BiGeNbO6 (P312)
functional: r²SCAN+rVV10
theoretical direct gap Eg^dir: 2.26 eV

SbTe2 (P-3m1)
functional: r²SCAN+rVV10
hyperbolic bandwidth: 0.00 eV
C*: 10
CIE 1976 lightness (L*): 79
red–green coordinate a*: -5
CIE 1976 colour parameter b*: -9
minimum plasma energy over polarizations: 4.96 eV

BaIr2Si (P4mm)
functional: r2SCAN meta-GGA
net spin moment: 0.0 μ_B/atom

lead mercury fluoride PbHg2F6 (P-3m1)
functional: r2SCAN meta-GGA
enthalpy of formation: -1.9 eV/atom

Cs2AlBS4 (P-1)
functional: r²SCAN+rVV10
theoretical energy band gap: 3.6 eV

BaMg2Ag4Ge2 (P4/mmm)
functional: phonons alone in r²SCAN, at 300 K
electron mean free path λ at 300 K (r2SCAN): 12.4 nm

Au3TlBi2 intermetallic (P-6m2)
functional: r2SCAN meta-GGA
D_calc: 12.89 g/cc
ΔE vs. competing phases: 28 meV atom⁻¹
atomisation energy per atom: 2.82 eV/atom
density of states at the Fermi level: 0.37 per eV per atom

ScCo2Si2 (I4/mmm)
functional: r²SCAN+rVV10
mean atomic volume: 13 Å³ per atom

CaYPd4Au2 (Pmm2)
functional: r2SCAN meta-GGA
net spin moment: 0.0 μ_B/atom

AgSnSb3Te3 (R3m)
functional: r²SCAN+rVV10
D_calc: 6.99 g/cc
ΔE vs. competing phases: 62 meV atom⁻¹
atomisation energy per atom: 2.89 eV/atom
density of states at the Fermi level: 0.12 per eV per atom

sodium calcium aluminum oxide NaCa4Al3O9 (R-3)
functional: r2SCAN meta-GGA
mean atomic volume: 13 Å³ per atom

Hg2Nb2O6Se (C2), gap: HSE06, wavelength: 589, thickness: 500
functional: r²SCAN with independent particles and HSE06's gap, where absorption reaches 1 per μm
remark: by direct transitions alone, 0.22 eV above the indirect gap
photon energy at which the absorption coefficient reaches 1 μm⁻¹: 3.27 eV